First-principles data

Within DFT-LDA, the (001) cubic ZrGe surface [Fm-3m] (film 10.8 angstroms in thickness) (remark: doubtful: it includes the strain energy of another functional's geometry) is found to have an E_surf of 1.17 J/m^2. Within LAK, the (110) monoclinic Na2PS3 surface [C2/m] (film 16.7 angstroms in thickness) (remark: doubtful: it includes the strain energy of another functional's geometry) is found to have an E_surf of 0.24 J/m^2. Within PET-OMAD-S (machine-learned potential), the (110) CdTe surface (film 7.0 angstroms in thickness) is found to have an E_surf of 0.28 J/m^2. Measurements on TiO2 (rutile, P42/mnm) find a mean surface energy of 2.2 J/m² (anhydrous surface). Within Buckingham (force field), the (001) surface of rutile TiO2 [P42/mnm] (5.8 Å film) is found to have an E_surf of 2.33 J/m^2. Within GGA-PBEsol, the (11-20) rhombohedral ordered Ga0.5Al0.5P surface [R3m] (film 5.8 angstroms in thickness) is found to have an E_surf of 1.00 J/m^2. Within PET-MAD-S 1.6 (machine-learned potential), the (100) monoclinic Sc5InN6 surface [C2/m] (film 9.5 angstroms in thickness) is found to have an E_surf of 2.89 J/m^2. Measurements on ZrO2 (monoclinic, P21/c) find a mean surface energy of 1.9 J/m² (surface enthalpy, derived from calorimetric data). The (001) surface of monoclinic ZrO2 [P21/c] (5.3 Å film) was studied in GGA-PBE, where its E_surf equals 1.05 J/m^2. the (100) cubic PdSe2 surface [Pa-3] (film 6.2 angstroms in thickness) was studied in PET-OMat-S (machine-learned potential), where its E_surf equals 0.19 J/m^2. the (110) tetragonal ordered Sc0.5Al0.5N surface [P4/mmm] (film 8.6 angstroms in thickness) was studied in DFT-LDA (remark: doubtful: it includes the strain energy of another functional's geometry), where its E_surf equals 1.32 J/m^2. The (010) surface of Pb2O3 [P21/c] (11.5 Å film) was studied in WC (remark: doubtful: it includes the strain energy of another functional's geometry), where its E_surf equals 0.66 J/m^2. the (110) orthorhombic CoCu3 surface [Pmmm] (film 6.1 angstroms in thickness) was studied in GGA-PBEsol, where its E_surf equals 1.80 J/m^2. the (11-20) trigonal ordered Mg0.25Zn0.75O surface [P3m1] (film 4.9 angstroms in thickness) was studied in r²SCAN+rVV10, where its E_surf equals 1.45 J/m^2.